Calculated properties

## Tl2Ga2AlSb5 [R3m, no. 160]
DFT (r2SCAN) results
formation energy: -0.08 eV/atom

## NbCoSi [F-43m, no. 216]
hybrid DFT (HSE06) results
formation energy: -0.55 eV/atom

## Au2Hg2Sc2TeS5 [P1, no. 1]
BEEF-vdW results
remark: doubtful: it includes the strain energy of another functional's geometry
formation energy: -0.70 eV/atom

## WNbSiGe [Pmm2, no. 25]
hybrid DFT (HSE06) results
remark: doubtful: it includes the strain energy of another functional's geometry
formation energy: -0.11 eV/atom

## Ba3Rh6Zn2Cd [C2/m, no. 12]
DFT (LDA) results
remark: doubtful: it includes the strain energy of another functional's geometry
formation energy: -0.18 eV/atom

## KRbCaZn2Se4 [Cm, no. 8]
DFT-PBEsol results
formation energy: -1.18 eV/atom

## TiZrMo2Si2 [I4mm]
r2SCAN+SOC results
formation energy: -0.58 eV/atom

## PtAgCu [I4mm, no. 107]
DFT-PBEsol results
formation energy: -0.03 eV/atom

## Cd6Te3S2Se [Cm]
DFT (LDA) results
remark: doubtful: it includes the strain energy of another functional's geometry
formation energy: -0.45 eV/atom

## Sc2Pt4Cu2B [I4/mmm, no. 139]
DFT (LDA) results
remark: doubtful: it includes the strain energy of another functional's geometry
formation energy: -0.72 eV/atom

## MgPtPdSn [Pmmm, no. 47]
DFT-PBEsol results
formation energy: -0.65 eV/atom

## Cu3PSe4 [P-43m, no. 215]
DFT-PBEsol results
formation energy: -0.11 eV/atom

## SrSbPO6 [P312]
SevenNet-0 (machine-learned potential) results
formation energy: -2.07 eV/atom

## LaAuZnGa2 [I-4m2, no. 119]
AM05 results
formation energy: -0.63 eV/atom

## ReSn4 [I4/mmm, no. 139]
hybrid DFT (HSE06) results
formation energy: 0.23 eV/atom

## NiPt2B3 [C2/m]
DFT-PBEsol results
formation energy: -0.18 eV/atom

## Sr2AgAuCu2Si4 [C222, no. 21]
vdW-DF-cx results
formation energy: -0.41 eV/atom

## Al3Ga2NPAs3 [Cm]
DFT (LDA) results
formation energy: -0.46 eV/atom

## Au4SnSiS6 [Cm, no. 8]
optB86b-vdW results
remark: doubtful: it relaxed to a cell whose proportions differ from the given one's by over 8%
formation energy: -0.29 eV/atom

## GdAgO [P4/nmm, no. 129]
SOGGA results
formation energy: -1.98 eV/atom

## CdZn4S5 [R3m, no. 160]
TPSS results
remark: doubtful: it includes the strain energy of another functional's geometry
formation energy: -0.72 eV/atom

## NbCr7 [I4/mmm, no. 139]
DFT (r2SCAN) results
remark: doubtful: a missing or small moment may come from starting with too little spin, or none
formation energy: 0.31 eV/atom

## TaTiSi4 [Amm2]
LAK results
formation energy: -0.30 eV/atom

## NbCo3S4 [P-43m, no. 215]
DFT-PBEsol results
remark: not the ground state; doubtful: the run may have ended in a false, metastable or unconverged electronic or spin state
formation energy: -0.45 eV/atom